| formula | case | functional | remark | top-contact Schottky barrier for electrons minus that of the stoichiometric contact [eV] |
|---|---|---|---|---|
| shorted metal-ferroelectric-metal structure of Pca2_1 Hf0.5Zr0.5O2(001) with W(110) as top and bottom electrodes | 8 cation planes thick, ordered alloy, bcc W strained to fit the film, abrupt single-domain model, polarization counted from cubic fluorite, with 1/6 O removed for each outermost cation at its top interface, polarized away from the top interface | TASK on r²SCAN+rVV10 geometries | not checked against measurements | -0.07 |
| shorted metal-ferroelectric-metal structure of Pca2_1 Hf0.5Zr0.5O2(111) with Ru(0001) as top and bottom electrodes | 6 cation planes thick, ordered alloy, hcp Ru strained to fit the film, abrupt single-domain model, polarization counted from cubic fluorite, with Nb in place of all the outermost cations and 1/2 O added for each outermost cation at its top interface, polarized toward the top interface | LDA on r²SCAN+rVV10 geometries | not checked against measurements; the film became distorted at an interface | -0.20 |
| a shorted capacitor of tetragonal (P4mm) BaTiO3 (001) between SrO-ended SrRuO3(001) electrodes | 17 cation planes thick, ending in TiO2, cubic perovskite SrRuO3 strained to fit the film, abrupt single-domain model, with Hf in place of all the outermost cations at its top interface, polarized away from the top interface | PBEsol on r²SCAN+rVV10 geometries | not checked against measurements; a band edge may be pinned at the Fermi level | -0.10 |
| Al(111)/wz-Al0.67Sc0.33N(0001)/Al(111) heterostructure under short-circuit conditions | 8 cation planes thick, ordered alloy with zigzag chains of the rarer cation, fcc Al strained to fit the film, abrupt single-domain model, with 2/3 N added for each outermost cation at its top interface, polarized toward the top interface | PBEsol on r²SCAN+rVV10 geometries | not checked against measurements; an electrode reconstructed; an electrode reconstructed in the reference capacitor | -0.15 |
| shorted metal-ferroelectric-metal structure of Pca2_1 Hf0.5Zr0.5O2(001) with Mo(110) as top and bottom electrodes | 8 cation planes thick, ordered alloy, bcc Mo strained to fit the film, abrupt single-domain model, polarization counted from cubic fluorite, with 1 O added for each outermost cation at its top interface, polarized away from the top interface | PBEsol on r²SCAN+rVV10 geometries | not checked against measurements | 0.24 |
| Pt(111)/wz-Al0.67Sc0.33N(0001)/Pt(111) heterostructure under short-circuit conditions | 8 cation planes thick, ordered alloy with zigzag chains of the rarer cation, fcc Pt strained to fit the film, abrupt single-domain model, with 1/3 N removed and 1/3 O added for each outermost cation at its top interface, polarized away from the top interface | PBEsol on r²SCAN+rVV10 geometries | not checked against measurements | 0.16 |
| short-circuited Pt/PbTiO3/Pt heterostructure (tetragonal P4mm film, all layers (001)-oriented) | 17 cation planes thick, ending in TiO2, fcc Pt strained to fit the film, abrupt single-domain model, with Hf in place of all the outermost cations at its top interface, polarized away from the top interface | PBEsol on r²SCAN+rVV10 geometries | not checked against measurements | -0.21 |